Within r2SCAN, RuV2C in R-3m, no. 166 is found to have an imaginary part of the interband dielectric function at 0.5 eV of 82, an imaginary part of the interband dielectric function at 0.75 eV of 52, an imaginary part of the interband dielectric function at 1 eV of 40, an imaginary part of the interband dielectric function at 1.25 eV of 57, an imaginary part of the interband dielectric function at 1.5 eV of 52 and an imaginary part of the interband dielectric function at 2 eV of 28.

C14H16NiO2P2Se4 in P-1 was studied in r2SCAN+rVV10, where its principal EFG component Vzz at the O site equals 14.8 ×10²¹ V/m², its asymmetry parameter η of the O EFG tensor equals 0.65, its magnitude of the O quadrupole coupling constant equals 9.13 MHz and its highest nuclear quadrupole resonance frequency of oxygen equals 2.56 MHz.

Al3MnY2 in R-3m, no. 166 was studied in r2SCAN, where its number of 4d electrons per yttrium atom in filled states equals 2.2, its occupied Y 4d band center relative to the Fermi level equals -1.88 eV, its number of 3d electrons per manganese atom in filled states equals 5.5, its occupied Mn 3d band center relative to the Fermi level equals -2.91 eV, its number of 3p electrons per aluminum atom in filled states equals 2.4 and its occupied Al 3p band center relative to the Fermi level equals -2.78 eV.

CoYF7 in P2_1/c, no. 14 was studied in r2SCAN+U shifted to the HSE06 gap, where its refractive index n along [010] at λ = 589 nm equals 1.72, its principal index of refraction at λ = 589 nm with vibration direction 5° from c equals 1.73 and its n (λ = 589 nm, E nearly ⊥ bc) equals 1.76.

Within r2SCAN+rVV10, Tl5I2Cl3 in C2/m, no. 12 is found to have an E_form of -0.98 eV per atom.

LaAu3(CN)6·3H2O in P63/mcm was studied in r2SCAN+rVV10, where its magnitude of the N quadrupole coupling constant equals 3.35 MHz, its highest nuclear quadrupole resonance frequency of nitrogen equals 2.58 MHz, its principal EFG component Vzz at the H site equals 3.74 ×10²¹ V/m², its asymmetry parameter η of the H EFG tensor equals 0.14, its magnitude of the H quadrupole coupling constant equals 0.258 MHz and its highest nuclear quadrupole resonance frequency of hydrogen equals 0.203 MHz.

Zn3CoLa4 in P4/mmm, no. 123 was studied in r2SCAN, where its mean Bader basin volume V_Bader of La equals 25.0 Å³, its mean Bader basin volume V_Bader of Co equals 24.7 Å³ and its mean Bader basin volume V_Bader of Zn equals 26.7 Å³.

The 237Np Mössbauer spectrum of Ba3MnNpS6 in R-3c was studied in r2SCAN+rVV10, where its Np isomer shift relative to NpAl2 equals -3 mm/s.

Ga3Rh4Si in I4/mmm, no. 139 was studied in r2SCAN, where its real dielectric function ε1(633 nm) equals 2.1 and its ε″(633 nm) equals 14.

PdFrF5 in Imma, no. 74 was studied in HSE06, where its theoretical band gap equals 2.08 eV.

C4H14F5InN2 in Ibam, no. 72 was studied in r2SCAN + SOC, where its spin splitting of the valence band equals 0.00 meV, its linear-in-k valence-band spin-splitting parameter equals 0.00 eV Å, its spin splitting ΔCB equals 0.00 meV and its conduction-band spin-splitting coefficient α equals 0.00 eV Å.

Within r2SCAN, Ca5Al2Si3O14 in C2/c is found to have a number of 3p electrons per aluminum atom in filled states of 0.7, a mean energy of the filled aluminum 3p states measured from the valence band edge of -5.09 eV, a number of 3p electrons per silicon atom in filled states of 0.9, a mean energy of the filled silicon 3p states measured from the valence band edge of -4.85 eV, a number of 2p electrons per oxygen atom in filled states of 5.3 and a mean energy of the filled oxygen 2p states measured from the valence band edge of -2.84 eV.

CrNb2Ti8Sb5 in I422, no. 97 was studied in r2SCAN, where its mean Bader basin volume V_Bader of Ti equals 12.6 Å³, its mean Bader basin volume V_Bader of Nb equals 17.8 Å³, its mean Bader basin volume V_Bader of Cr equals 18.7 Å³ and its mean Bader basin volume V_Bader of Sb equals 27.6 Å³.

Mg4RhPtIn2 in P-6m2 was studied in r2SCAN, where its NN Pt–In separation equals 2.67 angstrom, its NN Rh–In separation equals 2.67 angstrom, its NN Mg–Rh separation equals 2.73 angstrom and its NN Mg–Pt separation equals 2.76 angstrom.

Zn2KCs3H8 in P-3m1, no. 164 was studied in r2SCAN + SOC, where its spin splitting of the valence band equals 0.00 meV, its linear-in-k valence-band spin-splitting parameter equals 0.00 eV Å, its spin splitting ΔCB equals 0.00 meV and its conduction-band spin-splitting coefficient α equals 0.00 eV Å.

YHBr2 in R3m, no. 160 was studied in r2SCAN+rVV10, where its effective mass of electrons equals 1.30 mₑ.